Task: estimate the DFT-r2SCAN result for He in an interstitial position (He_i) in GeSiO4 [C2].
Answer: binding energy of a single interstitial He atom -0.39 eV and V(host + one He atom) − V(host) 15.3 Å^3